BaFe2Si [P63/mmc] | MACE-MPA-0 (machine-learned potential) (remark: without LO-TO splitting) | highest-frequency Γ mode without LO–TO splitting: 335 cm⁻¹
Cd₂ZnS₂Te [P3m1, #156], -1.5% uniaxial strain along [1-100] | DFT-HSE06 | calculated band gap: 0.43 eV
Hf₅Os₄Co [P4/mmm, #123] | vdW-DF3-opt2 | average DOS within approximately ±0.2 eV of the Fermi level: 0.409 states/eV per atom
Sr2Fe4GeP3 [Amm2], +2.25% shear strain between [100] and [010] | PET-OMat-S (machine-learned potential) | energy relative to the unstrained structure: 1.953 meV/atom | shear stress: 1.667 GPa
CsLiIrCl6 [P312] | DFT-r2SCAN | heat of formation: -1.33 eV per atom
ordered Ba₀.₅Ca₀.₅O [P4/mmm, #123] | DFT-HSE06 | calculated band gap: 3.49 eV
Y₃Os₂Au [P4/mmm, #123] | PET-OMat-S (machine-learned potential) | heat of formation: -0.39 eV per atom
Ta3Cu [Cmmm], at 8 GPa | MACE-MPA-0 (machine-learned potential) | cell volume per atom: 16.1 Å³ per atom
CeRhIn [P-62m], +1.5% biaxial strain in the (0001) plane, other dimensions held | SOGGA11 | average DOS within approximately ±0.2 eV of the Fermi level: 1.571 states/eV per atom | energy relative to the unstrained structure: 4.350 meV/atom | average in-plane stress (σxx + σyy)/2 (tensile > 0): 2.777 GPa
ordered Cs₀.₅K₀.₅CuC₂ [P4/mmm, #123], +1% biaxial strain in the (001) plane | PET-OMat-S (machine-learned potential) | energy relative to the unstrained structure: 0.667 meV/atom | average in-plane stress (σxx + σyy)/2 (tensile > 0): 0.408 GPa
K3MnCl5 [I4/mcm], spins alternating (101) planes | DFT-r2SCAN | cell volume per atom: 28.2 Å³ per atom
Cd2Hg2SSe2Te [Amm2] | Stillinger-Weber (force field) | isotropic shear modulus μ (Hill approximation): 23.21 GPa | polycrystalline Young's modulus (Hill): 60.57 GPa | ν_VRH: 0.305 | longitudinal wave speed cL in a polycrystal: 3.469 km s⁻¹ | transverse sound velocity vt of the polycrystalline aggregate: 1.837 km s⁻¹ | θD from elastic constants: 200.2 K
SnPSe [Pnna, #52], -2% biaxial strain in the (001) plane | N12-SX | calculated band gap: 2.14 eV
KTiTe₂ [R3m, #160] | DFT-HSE06 | heat of formation: -1.07 eV per atom
ZnV₂O₄ [R3m, #160], no spin | DFT-PBEsol | lattice parameter a: 5.661 angstrom | lattice parameter c: 15.14 angstrom | density: 5.482 g/cc | mean nearest-neighbour (NN) spacing: 1.912 angstrom [expt.: ZnV2O4 (spinel, Fd-3m): density = 5.17 g/cm³ (X-ray density)]
C₆H₄BrNO [P2₁, #4] | r²SCAN+D3(BJ) | calculated Eg (direct): 0.925 eV